CH3NH2* on Si-terminated t-MoSi2(112)
functional: detailed balance with unit sticking on optB88-vdW//rev-vdW-DF2
remark: the same calculation in rev-vdW-DF2 missed its lab check on binding energies
log10 of the desorption rate constant in s⁻¹ (200 °C): 4.4
log10 of the desorption rate constant in s⁻¹ (300 °C): 6.4
log10 of the desorption rate constant in s⁻¹ (400 °C): 7.9

gaseous TiMe3, name: trimethyltitanium
functional: binary-encounter-Bethe (BEB) theory on Hartree-Fock orbitals with an ωB97M-V threshold
remark: not checked against measurements; Hartree-Fock's electronic state may differ from DFT's
peak total electron-impact ionization cross section: 13.4 Å²
electron energy at the peak of the ionization cross section: 71 eV

CaZn2Al2 in I4/mmm, (100) top surface, current along [010], single crystal with fully diffuse surfaces
functional: r²SCAN + a Boltzmann size-effect model
remark: not checked against measurements; its bulk resistivity comes from a calculation that missed its lab check
square-wire resistivity at 295 K (5 nm wide): 28.8 μΩ cm
square-wire resistivity at 295 K (10 nm wide): 18.2 μΩ cm
square-wire resistivity at 295 K (20 nm wide): 12.8 μΩ cm

CH2CHI adsorbed on Rh(111)
functional: RPBE//rev-vdW-DF2
remark: the same calculation in rev-vdW-DF2 missed its lab check; some starts fell apart, so it may be short-lived
adsorption energy (negative if bound): -0.79 eV
formation energy (against CH4(g), HI(g) and H2(g)): 2.25 eV

a-InGaZnO4 cooled at a rate of 270 × 10¹² K/s, O atom (bonded to 1 In, 1 Ga and 1 Zn; 3.13 Å from the defect) at an O vacancy (charge +2; the missing O was bonded to 2 Ga and 1 Zn; nearest metals Ga at 2.1 Å, Ga at 2.7 Å, Zn at 2.7 Å, Ga at 3.4 Å and Zn at 3.9 Å)
functional: DFT (r2SCAN)
remark: such values missed their lab check; a learned potential made the glass
quadrupole coupling C_Q of ¹⁷O: 4.58 MHz
field-gradient asymmetry η: 0.47

α-cristobalite SiO2(101) terminated by 4.9 non-geminal single silanol groups per nm², reaction O-HfCl3* + OH → O-HfCl2(OH)* + Cl (ligand's substitution by a radical; following O-H* + HfCl4 → O-HfCl3* + HCl; the grafted Hf is bonded to one O and one OH of the surface), 1.63 nm² cell
functional: HSE06-D3(BJ)//r²SCAN+rVV10
remark: not checked against measurements
reaction energy (from the separated reactants to the separated products): -0.42 eV
reaction energy (from the separated reactants to the adsorbed products, before desorption): -0.71 eV
desorption energy of the gaseous product: 0.29 eV

CH3C(CH3)NCCH2(a) → CH3C(CH2)NCCH2(a) + H(a) on the Si-terminated (111) face of CoSi2
functional: harmonic transition-state theory on RPBE//rev-vdW-DF2
log10 of the forward rate constant in s⁻¹ (200 °C): 4.3
log10 of the forward rate constant in s⁻¹ (300 °C): 5.6
log10 of the forward rate constant in s⁻¹ (400 °C): 6.6
log10 of the backward rate constant in s⁻¹ (300 °C, per site at unit coverages): 5.5

*AlHBr2 → *AlBr2 + *H on the Al/Sc-terminated Al3Sc(111) facet
functional: optB88-vdW//rev-vdW-DF2
remark: this method puts whole depositions too far uphill
reaction energy (each species adsorbed separately): -0.23 eV

H⁻ formation from gaseous PH2(SH) by electron-induced ion-pair dissociation, leaving PH(SH)⁺
functional: ωB97M-V//ωB97X-D3(BJ)
remark: not checked against measurements
thermochemical threshold energy at 0 K: 10.48 eV

SiHN(CH3)2 adsorbed on Si/Ti-terminated C54-TiSi2(131) (axes a < b < c)
functional: rev-vdW-DF2
net Bader charge on the adsorbate: -0.37 e
work function change on adsorption (one adsorbate per 1.11 nm²): -0.50 eV
highest harmonic wavenumber of the adsorbate: 3011 cm-1

carbon in Fd-3m, knocked-on carbon atom, bonded to 4 C, 184-atom cell at 0 K, kicked along [-1 -0.52 -0.09], 43° from pointing at a bonded neighbour, on a line that passes 0.8 Å from the C atom 2.4 Å ahead
functional: r²SCAN molecular dynamics
farthest excursion of the struck atom (after a recoil of 39.1 eV): 2.64 Å
farthest excursion of the struck atom (after a recoil of 42.8 eV): 3.41 Å

solid W(C12H10N3)2(NtBu)2 (C12H10N3 has SMILES c1ccc(N=N[N-]c2ccccc2)cc1), molecular crystal, space group P-1, 2 formula units per primitive cell
functional: rev-vdW-DF2
mean W-N bond length: 2.079 Å
shortest intermolecular N-H contact: 2.40 Å
shortest intermolecular C-H contact: 2.60 Å
shortest intermolecular C-C contact: 3.20 Å